Calculated properties

tetragonal Hf₂Ru₅GaSi₂ (space group P4/mbm)
functional: r2SCAN
R(450 nm): 49 %
R(550 nm): 49 %
R(633 nm): 49 %
R(650 nm): 49 %

rhombohedral Pd₂Te₃ (space group R-3m)
functional: r²SCAN+rVV10
R(450 nm): 73 %
R(550 nm): 80 %
R(633 nm): 81 %
R(650 nm): 81 %

orthorhombic Sc₃Te₄ (space group Cmmm)
functional: r²SCAN+rVV10
R(450 nm): 30 %
R(550 nm): 37 %
R(633 nm): 34 %
R(650 nm): 33 %

monoclinic ordered NiGe₀.₇₅Si₀.₂₅ (space group P2₁/m)
functional: r2SCAN
R(450 nm): 48 %
R(550 nm): 54 %
R(633 nm): 56 %
R(650 nm): 55 %

orthorhombic Mg₂AgGa₃ (space group Pmm2)
functional: r2SCAN
R(450 nm): 79 %
R(550 nm): 80 %
R(633 nm): 80 %
R(650 nm): 80 %

tetragonal ZrInBi (space group I4/mmm)
functional: r²SCAN+rVV10
R(450 nm): 51 %
R(550 nm): 54 %
R(633 nm): 52 %
R(650 nm): 52 %

orthorhombic Cu₃Au₂Zn₆ (space group Imm2)
functional: r2SCAN
R(450 nm): 54 %
R(550 nm): 67 %
R(633 nm): 70 %
R(650 nm): 71 %

hexagonal Be (space group P6₃/mmc)
functional: r2SCAN
R(450 nm): 48 %
R(550 nm): 48 %
R(633 nm): 49 %
R(650 nm): 49 %

orthorhombic Y₆RuIr₅ (space group Immm)
functional: r2SCAN
R(450 nm): 31 %
R(550 nm): 50 %
R(633 nm): 66 %
R(650 nm): 67 %

Y4ZnSe3 (space group I4/mmm)
functional: r2SCAN
R(450 nm): 34 %
R(550 nm): 37 %
R(633 nm): 40 %
R(650 nm): 42 %

La2YMg3Ir2Pt (space group Amm2)
functional: r2SCAN
R(450 nm): 53 %
R(550 nm): 53 %
R(633 nm): 55 %
R(650 nm): 55 %

tetragonal Zr₅Fe₄Ir (space group P4/mmm)
functional: r2SCAN
R(450 nm): 49 %
R(550 nm): 50 %
R(633 nm): 52 %
R(650 nm): 52 %

orthorhombic Y₂Pt₃Si₅ (space group Ibam)
functional: r2SCAN
R(450 nm): 47 %
R(550 nm): 46 %
R(633 nm): 48 %
R(650 nm): 48 %

orthorhombic TiV₃W₄ (space group Pmmm)
functional: r2SCAN
R(450 nm): 54 %
R(550 nm): 56 %
R(633 nm): 56 %
R(650 nm): 56 %

orthorhombic Sr₂RhIrAl₄ (space group Amm2)
functional: r2SCAN
R(450 nm): 38 %
R(550 nm): 49 %
R(633 nm): 59 %
R(650 nm): 61 %

Sc2ZrZn8 (space group Immm)
functional: r2SCAN
R(450 nm): 52 %
R(550 nm): 53 %
R(633 nm): 55 %
R(650 nm): 54 %